First-principles data

* hcp Ru Σ7 (0001) twist grain boundary containing Cu, substituting on the most compressed Ru site, one solute atom per 1.33 nm²: r²SCAN (remark: this method missed its lab check) solute binding energy relative to a substitutional site in bulk Ru, negative if bound -0.20 eV
* Zn at the coincidence interface of Ru(0001) with Ti-terminated TiN(111), one solute atom per 1.01 nm², matched at 16:13 surface cells, rotated by 13.9°, TiN strained by 0.3% and 0.3%: r²SCAN (remark: not checked against measurements; an idealized interface, with no sites tried inside the TiN) minimum segregation energy over all sites, relative to a substitutional site in bulk Ru (negative if bound) -0.53 eV
* Mo at the coincidence interface of Ru(0001) with Al-terminated α-Al2O3(0001), one solute atom per 0.76 nm², matched at 3:1 surface cells, rotated by 30°, Al2O3 strained by -1.6% and -1.6%: RPBE (remark: not checked against measurements; an idealized interface, with no sites tried inside the Al2O3; the cell's two interfaces act on each other across the thin layer) minimum segregation energy over all sites, relative to a substitutional site in bulk Ru (negative if bound) -0.33 eV